compound & functional & remark & Ehrlich-Schwoebel barrier by a hop (descent saddle less terrace saddle) [eV] & barrier for descending the step by exchange, from its upper edge [eV] & Ehrlich-Schwoebel barrier by exchange (descent saddle less terrace saddle) [eV] \\
\hline
single Ir adatom at a B-type step on Ir(111) with Al in every other edge site & PBEsol & the same calculation in r2SCAN+rVV10 missed its lab check on barriers; the adatom is metastable, as it's lower once it enters or rearranges the surface; the added element's arrangement is assumed & 0.047 & 0.155 & -0.649 \\